Computed values

| Compound | Symmetry | Case | Functional | Remark | Result |
|---|---|---|---|---|---|
| CuTi3S6 | R-3, #148 | - | HSE06 | - | E_f -1.3 eV atom⁻¹ |
| CaFe2O4-type BaGd2O4 | - | - | Boltzmann equation in the hybrid HSE06 | without scattering by spins | ratio of largest to smallest principal lattice thermal conductivity at 300 K from the phonon Boltzmann equation at the HSE06 level 2.53; lattice thermal conductivity along the least conductive direction at 300 K (BTE, HSE06) 2.56 W m-1 K-1; HSE06 lattice thermal conductivity κ_lat at 300 K, averaged over x, y and z 4 W m-1 K-1 |
| Y2Sn2O5S2 | I4/mmm, #139 | - | r2SCAN+rVV10 | - | modulus of elasticity in shear 56 GPa; elastic modulus 148 GPa |
| AcGe | Cmcm, #63 | - | r²SCAN | - | crystal density 8.22 g cm⁻³; cohesive energy E_c 4.50 eV atom⁻¹; N(E_F) 0.544 per eV per atom |
| La2MnO4 | P42/ncm, #138 | - | r2SCAN+U | - | E_f -3.2 eV atom⁻¹ |
| Cs4CuTa3F22 | P-1, #2 | - | r2SCAN+rVV10 | - | average volume per atom 18 Å³ per atom |
| CsNiO2 | C2/m, #12 | temperature: 300, mass of: Cs, mass: 23.0 | Boltzmann equation in r2SCAN+U, with Cs's mass set to 23 | - | mean phonon Γ/ω at 300 K (r2SCAN+U BTE, atomic mass of one species altered) 4.01 %; coherence fraction κ_C/κ_L at 300 K (r2SCAN+U, BTE, one element's mass changed) 5.82 %; 4ph share of the total scattering rate of heat-carrying phonons at 300 K (r2SCAN+U phonon BTE, mass substitution on one element) 21.0 %; κ-weighted median phonon MFP at 300 K with mass substitution on one element (Boltzmann transport, r2SCAN with Hubbard U) 6.3 nm |
| Hf2CoCuSn2 | I-42d, #122 | - | HSE06 | - | calculated E_g^dir 0.76 eV |